{"formula": "α-cristobalite SiO₂(101) with 4.9 F atoms per nm²", "case": "ligand transfer F* + BBr3 → Br* + BFBr2, which hands Br to a top Si atom (originally bonded to 3 O and 1 F), 1.63 nm² slab cell", "xc": "r2SCAN+rVV10", "remark": "this method missed its lab check on barriers", "intrinsic activation energy (relative to the adsorbed reactant) [eV]": 1.43, "apparent activation barrier relative to the separated reactants [eV]": 1.05, "reverse reaction barrier with the products still adsorbed [eV]": 1.50, "effective barrier including desorption, defined as the largest rise from any state to a later state [eV]": 1.43}
{"formula": "(100) face of silicon in the 2×1 reconstruction, with each dimer passivated by one NH₂ and one H and NH₂ confined to one side of the row", "case": "etch step (*Si)2(*SiH)Si(NH2) + HF(g) → (*Si)2SiF(NH2) + *SiH2 (HF breaking the Si-Si dimer bond), A_cell = 1.18 nm²", "xc": "rev-vdW-DF2//r2SCAN+rVV10", "remark": "r2SCAN+rVV10 missed its lab check on barriers; a higher saddle may lie on the way", "energy barrier from the adsorbed reactants to the transition state [eV]": 1.62, "transition state energy E_TS referenced to the free reactants [eV]": 0.84, "reverse barrier height [eV]": 2.24}
{"formula": "Si₀.₅Ge₀.₅(100) 2×1 with a single F bonded to each dimer atom", "case": "etch step (*Si)2GeF2 + F(g) → (*Si)GeF3 + *Si• (F• breaking the Ge-Si back bond, from the Ge side; once the site has reacted with 1 F2), initial Ge site coordination: 2 F at 1.72/1.77 Å + 2 Si at 2.39/2.40 Å, A_cell = 1.22 nm²", "xc": "RPBE//r2SCAN+rVV10", "remark": "r2SCAN+rVV10 missed its lab check on barriers; a barrierless path may exist; a lower path may exist; its electronic state is in doubt; one random arrangement of the alloy; semilocal DFT tends to lower or remove radicals' barriers; the etchant has already bound at the start; the path was followed in a higher electronic state; the saddle may be that of another motion", "activation energy from the initial state [eV]": 0.34}